Simulation summary

* rhombohedral Ge4S2SeTe (No. 160): HSE06 (remark: doubtful: the cell's symmetry or starting geometry may have kept it from a lower structure) calculated minimum direct band gap 0.236 eV
* orthorhombic SiS2 (Ibam): rev-vdW-DF2 formation energy per atom -0.74 eV/atom [expt.: formation enthalpy = -250.6 kJ/mol (298 K)]
* trigonal RuSF (No. 156): HSE06 magnetic moment 0.33 Bohr magnetons per atom
* cubic NbIrCo4 (No. 216): PBEsol+SOC magnetic moment 0.94 Bohr magnetons per atom
* GaAl2As2Sb (Imm2), +1.2% biaxial strain in the (010) plane: LDA total energy per atom referenced to zero strain 2.815 meV atom⁻¹, mean biaxial stress (tension positive) 1.667 GPa
* SrBiAsO6 (P312), +2.4% biaxial strain in the (0001) plane: r2SCAN total energy per atom referenced to zero strain 14.14 meV atom⁻¹, mean biaxial stress (tension positive) 6.497 GPa
* orthorhombic La2S2Se (No. 71): r2SCAN calculated minimum direct band gap 2.617 eV
* InPO4 (Cmmm), +1.8% shear strain between [010] and [100]: SevenNet-l3i5 (machine-learned potential) (remark: without LO-TO splitting) highest optical phonon frequency at Γ 797 1/cm
* tetragonal VRu2Zn (No. 123), at p = 12 GPa: PBEsol (remark: without LO-TO splitting) highest optical phonon frequency at Γ 277 1/cm
* trigonal Mo3RuN4 (No. 164): r2SCAN mean atomic volume 10.0 Å³/atom
* ZrCo3Si2 (P6/mmm): LDA (VWN) calculated energy band gap 0.00 eV
* tetragonal Sr2AlO3H (No. 107), ε_biax = +3% in the (110) plane: PBEsol (remark: without LO-TO splitting) highest optical phonon frequency at Γ 852 1/cm
* monoclinic BaCuBSe3 (No. 12), at p = 6 GPa: PBEsol calculated energy band gap 0.27 eV
* orthorhombic NbRuMo4 (No. 65): r2SCAN average DOS within approximately ±0.2 eV of the Fermi level 0.821 states/eV per atom, ħω_p (directional average) 6.357 eV, orientationally averaged ρλ figure of merit 7.162 10⁻¹⁶ Ω m²
* Co2Al3 (P-3m1): HSE06 formation energy per atom -0.22 eV/atom
* orthorhombic W3MoS2Se6 (No. 25): LDA formation energy per atom -0.73 eV/atom